Formula, Symmetry, Theory, Volume [Å3/atom]
Ba2ScAgO4, "P4/mmm, no. 123", MACE-MPA-0 (machine-learned potential), 18
Mg2HgZnTe4, "P3m1, no. 156", PET-OMat-S (machine-learned potential), 34